Simulation summary

| Compound | Symmetry | Case | Functional | Strain-induced change in total energy [meV atom⁻¹] | Average in-plane normal stress (+ tensile, − compressive) [GPa] |
|---|---|---|---|---|---|
| InCu7O4 | No. 12 | +2.25% biaxial strain in (001), no Poisson relaxation | DFT-PBE | 5.121 | 3.304 |